Compound; Case; Theory; Remark; Removal energy (at the easiest site found, with any ligands taken from the surface) [eV]
N-adsorbed Al(100) (θ = 9.4 N/nm², initially adsorbate-free surface); removal of one surface atom as Al(g), lateral cell area of 1.27 nm²; RPBE//r2SCAN+rVV10; "not checked against measurements; a rebuilt layer, which a real surface needn't reach; an upper bound"; 3.97
β-Si3N4(10-10) with 4.5 NH2 and 4.5 NH per nm², after adsorbing 6.0 HF per nm²; removal of one surface atom as SiF4(g), lateral cell area of 1.32 nm²; RPBE//r2SCAN+rVV10; "not checked against measurements; an upper bound"; 2.60
4H-SiC(0001)–H (one H per topmost Si) after I substitution at 3.1 sites per nm²; removal of one surface atom as SiI(g), lateral cell area of 0.98 nm²; HSE06//r2SCAN+rVV10; "not checked against measurements; an upper bound; on the hexagonally stacked one of this polytype's two terraces"; 9.11
Ge(111):H (one H per top Ge atom) after 2.4 nm⁻² of the H is displaced by Cl; removal of one surface atom as GeCl(g), lateral cell area of 1.25 nm²; RPBE//r2SCAN+rVV10; "not checked against measurements; an upper bound"; 3.46
fluorinated m-ZrO2 (001) surface, bridging F density 7.5 nm⁻², following replacement of 1.9 O nm⁻² at 2 F per O; removal of one surface atom as ZrF4(g), lateral cell area of 1.07 nm²; rev-vdW-DF2//r2SCAN+rVV10; "not checked against measurements; a rebuilt layer, which a real surface needn't reach; an upper bound"; 3.80
NbN(100) + 2.6 H/nm² (adsorbed on the bare surface); removal of one surface atom as NbH(g), lateral cell area of 0.78 nm²; r2SCAN+rVV10; "not checked against measurements; an upper bound"; 8.18
Br-adsorbed Cu(111) (θ = 18.2 Br/nm², initially adsorbate-free surface); removal of one surface atom as Cu(g), lateral cell area of 0.66 nm²; RPBE//r2SCAN+rVV10; "not checked against measurements; a lower structure may exist; a rebuilt layer, which a real surface needn't reach; an upper bound; r2SCAN+rVV10's magnetism here may be an artefact"; 2.82
initially bare ZrN(100), after adsorbing 7.2 I per nm²; removal of one surface atom as ZrI4(g), 0.84 nm² cell; RPBE//r2SCAN+rVV10; "not checked against measurements; an upper bound"; 0.89
initially clean cubic TaN(100) after adsorption of 7.8 H atoms per nm²; removal of one surface atom as NH3(g), lateral cell area of 0.77 nm²; r2SCAN+rVV10; "not checked against measurements; a rebuilt layer, which a real surface needn't reach; an upper bound; r2SCAN+rVV10's magnetism here may be an artefact; the starting surface has a lower form"; 3.16
N-adsorbed Mo(211) (θ = 12.4 N/nm², initially adsorbate-free surface); removal of one surface atom as Mo(g), lateral cell area of 0.97 nm²; rev-vdW-DF2//r2SCAN+rVV10; "not checked against measurements; a rebuilt layer, which a real surface needn't reach; an upper bound; its electronic state is in doubt; r2SCAN+rVV10's magnetism here may be an artefact"; 8.07
AlN(0001), with OH on three in four of the top Al atoms and H2O on the rest, after adsorbing 4.0 HCl per nm²; removal of one surface atom as NH3(g), 1.00 nm² cell; RPBE//r2SCAN+rVV10; "not checked against measurements; a rebuilt layer, which a real surface needn't reach; an upper bound; the polar slab has an unscreened field; the starting surface has a lower form"; 1.51
I-adsorbed Ru(10-10) (θ = 8.7 I/nm², initially adsorbate-free surface); removal of one surface atom as RuI3(g), lateral cell area of 0.92 nm²; rev-vdW-DF2//r2SCAN+rVV10; "not checked against measurements; an upper bound; its electronic state is in doubt; r2SCAN+rVV10's magnetism here may be an artefact"; 6.33
GaN(10-10) terminated by one OH per top Ga and one H per top N, loaded with 2.0 HF/nm²; removal of one surface atom as NH3(g), lateral cell area of 0.99 nm²; rev-vdW-DF2//r2SCAN+rVV10; "not checked against measurements; a rebuilt layer, which a real surface needn't reach; an upper bound"; 0.80
0.7 HCl nm⁻² on initially bare Si(111) with the (2×2) adatom–rest-atom reconstruction; removal of one surface atom as SiCl(g), lateral cell area of 1.53 nm²; r2SCAN+rVV10; "not checked against measurements; a rebuilt layer, which a real surface needn't reach; an upper bound"; 6.34
rearranged form of hydroxylated tetragonal SrTiO3(001), SrO-ended, with OH that bridge two Sr and lattice OH, after adsorbing 6.6 HF per nm²; removal of one surface atom as H2O(g), 1.21 nm² cell; rev-vdW-DF2//r2SCAN+rVV10; "not checked against measurements; a rebuilt layer, which a real surface needn't reach; an upper bound"; 0.79
initially bare NiSi(010), in the setting Pnma, whose b is the shortest axis, after adsorbing 7.1 O per nm²; removal of one surface atom as SiO(g), 1.13 nm² cell; rev-vdW-DF2//r2SCAN+rVV10; "not checked against measurements; a rebuilt layer, which a real surface needn't reach; an upper bound; the starting surface has a lower form"; 4.00
O-adsorbed Ir(111) (θ = 23.6 O/nm², initially adsorbate-free surface); removal of one surface atom as IrO3(g), lateral cell area of 0.76 nm²; rev-vdW-DF2//r2SCAN+rVV10; "not checked against measurements; a rebuilt layer, which a real surface needn't reach; an upper bound; r2SCAN+rVV10's magnetism here may be an artefact"; 4.11
hydroxylated β-Ga2O3(010), with 5.8 terminal OH and 5.8 bridging OH per nm², after adsorbing 5.8 HF per nm²; removal of one surface atom as GaF3(g), 1.37 nm² cell; rev-vdW-DF2//r2SCAN+rVV10; "not checked against measurements; an upper bound; the starting surface has a lower form"; 4.20
reconstructed alpha-cristobalite SiO2(101) slab with NH2, 4.9 HCl per nm² adsorbed; removal of one surface atom as H2O(g), lateral cell area of 1.63 nm²; r2SCAN+rVV10; "not checked against measurements; an upper bound; the surface is metastable, as it has a lower form"; 6.11
hydroxylated hexagonal La2O3(0001) (rearranged, surface OH) with 6.7 HCl/nm² adsorbed; removal of one surface atom as H2O(g), lateral cell area of 1.20 nm²; rev-vdW-DF2//r2SCAN+rVV10; "not checked against measurements; a rebuilt layer, which a real surface needn't reach; an upper bound"; 1.65
rearranged form of bare C54-TiSi2(001), after adsorbing 5.1 S per nm²; removal of one surface atom as SiS(g), lateral cell area of 1.57 nm²; RPBE//r2SCAN+rVV10; "not checked against measurements; a rebuilt layer, which a real surface needn't reach; an upper bound"; 3.65
hydroxylated α-Al2O3(0001) with 15.3 bridging OH/nm², after substitution of 10.2 OH/nm² by Br; removal of one surface atom as AlBr3(g), lateral cell area of 1.37 nm²; r2SCAN+rVV10; "not checked against measurements; a rebuilt layer, which a real surface needn't reach; an upper bound"; 1.23
amorphous Si2N2O (1.7 NH2, 3.4 OH, 3.4 NH per nm²) with 5.1 HCl per nm² adsorbed; removal of one surface atom as H2O(g), lateral cell area of 1.18 nm²; r2SCAN+rVV10; "not checked against measurements; a rebuilt layer, which a real surface needn't reach; an upper bound; one patch of a glass that a learned potential made; the starting surface has a lower form"; 2.14
initially adsorbate-free p(2×2) buckled-dimer Si0.5Ge0.5(100), bearing 9.8 adsorbed Br atoms per nm²; removal of one surface atom as GeBr4(g), lateral cell area of 1.23 nm²; rev-vdW-DF2//r2SCAN+rVV10; "not checked against measurements; a rebuilt layer, which a real surface needn't reach; an upper bound; one random arrangement of the alloy"; 3.19